DFT results

initially bare MgO(100), after replacing 2.8 O per nm² by 2 Cl each, reaction O(surface) + 2 HCl(g) → 2 Cl(surface) + H2O(g), 1.41 nm² cell by HSE06//r²SCAN+rVV10 (remark: not checked against measurements; a rebuilt layer, which a real surface needn't reach) => average ΔE of reaction over the coverage range from zero to the present coverage -1.06 eV, mean reaction energy between 0.7 nm⁻² and this coverage -1.16 eV